Calculated properties

## Cu2CdSiS4 (space group I-42m), (100) surface, 5.4 Å film
r²SCAN+SOC results
electron affinity (EA): 4.62 eV

## Bi1 Ca1 Cu1, (110)-oriented slab, around 9 angstroms thick, outermost calcium swapped out for magnesium
DFT (LDA) results
electron affinity (EA): 3.96 eV

## Zn4STe3 (space group I-42m), (100) surface, 5.9 Å film
DFT-r2SCAN results
electron affinity (EA): 4.11 eV

## Ag1 Cl2 Cs1 (space group P4/nmm), (100) surface, film thickness 9.9 Å
DFT (LDA) results
electron affinity (EA): 2.91 eV

## La2LuScO6 (space group P3m1), (11-20) surface, 5.6 Å film
DFT-HSE06 results
electron affinity (EA): 1.10 eV

## Cd3S2Se (space group P63mc), (10-10) surface, 10.9 Å film
DFT-HSE06 results
electron affinity (EA): 4.12 eV

## Ge2STe (space group P21/m), (100) surface, 17.3 Å film
DFT (LDA) results
electron affinity (EA): 3.85 eV

## Ag2 Se4 W1 (space group I-42m), two-dimensional crystal, 2L
vdW-DF3-opt1 results
electron affinity (EA): 4.23 eV

## Cs1 F6 I1 (space group R-3), (11-20) surface, film thickness 4.1 Å
HISS results
electron affinity (EA): 3.07 eV

## Sn2SSe3 (space group P2/m), sheet, 1 layer
DFT-HSE06 results
remark: doubtful
electron affinity (EA): 5.13 eV

## Br6 Cr1 Li1 Rb2 (space group P-3m1), (10-10) surface, film thickness 6.3 Å
HISS results
electron affinity (EA): 3.30 eV

## As1 Au1 Sr1 (space group P-6m2), (11-20) surface, film thickness 8.9 Å
DFT-r2SCAN results
electron affinity (EA): 3.32 eV

## Cr1 Nb1 Te5 (space group P21/m), (010) surface, film thickness 5.7 Å
DFT-HSE06 results
electron affinity (EA): 4.33 eV

## orthorhombic TlO4Cl, (001) surface, film thickness 11.2 Å
DFT-PBEsol results
electron affinity (EA): 2.61 eV

## Cs1 Hg1 Na1 Te2 (space group I-4m2), (100) surface, film thickness 9.5 Å
DFT-PBEsol results
electron affinity (EA): 3.51 eV

## La3NPSb (space group P21/m), (110) surface, 11.5 Å film
r²SCAN+SOC results
electron affinity (EA): 2.93 eV

## Cl6 Rb2 Re1 (space group Fm-3m), (111) surface, film thickness 5.7 Å
HSEsol results
remark: not the ground state
electron affinity (EA): 3.55 eV

## K1 Li1 O1 (space group Cmce), (010) surface, film thickness 9.5 Å
GAM results
electron affinity (EA): 2.38 eV

## Cs2BaI4 (space group C2/m), (100) surface, 13.4 Å film
DFT-PBEsol results
electron affinity (EA): 1.89 eV

## I2 S2 Zr1 (space group C2/m), two-dimensional crystal, 4L
HSE06+D3 results
electron affinity (EA): 4.34 eV

## Al1 C1 N1 Si1 (space group P3m1), (11-20) surface, film thickness 6.2 Å
DFT-r2SCAN results
electron affinity (EA): 2.85 eV

## Ge1 S1 Se1 Sn1 (space group Pmmn), (100) surface, film thickness 4.0 Å
DFT-HSE06 results
electron affinity (EA): 3.52 eV

## Si (space group C2/m), (100) surface, 12.0 Å film, hydrogen-capped
r²SCAN+rVV10 results
electron affinity (EA): 3.62 eV

## Sn4GeSe10 (space group C2/m), sheet, 1 layer
rVV10 results
electron affinity (EA): 5.67 eV

## Fr1 Li1 Po1 (space group P4/nmm), (100) surface, film thickness 7.7 Å
DFT-r2SCAN results
electron affinity (EA): 2.22 eV

## In1 La1 Po2 (space group Amm2), (110) surface, film thickness 9.7 Å
DFT-PBEsol results
electron affinity (EA): 3.39 eV

## Al1 Cs1 Se2 (space group Ama2), (110) surface, film thickness 13.8 Å
r²SCAN+D4 results
electron affinity (EA): 2.30 eV

## SrAgBi (space group F-43m), (110) surface, 10.0 Å film
DFT-PBEsol results
electron affinity (EA): 3.48 eV

## Ca2MnBr6 (space group C2/m), sheet, 1 layer
r²SCAN+rVV10 results
electron affinity (EA): 3.66 eV

## As1 Ga3 In1 N3 (space group Cm), (010) surface, film thickness 7.0 Å
DFT-PBEsol results
electron affinity (EA): 4.52 eV

## ordered AlP0.2Sb0.8 (space group I-4), (100) surface, film thickness 19.0 Å
mTASK results
electron affinity (EA): 4.09 eV

## H3 Na1 O2 (space group Pbca), two-dimensional crystal, layer count 1
r²SCAN+D3(BJ) results
electron affinity (EA): 0.93 eV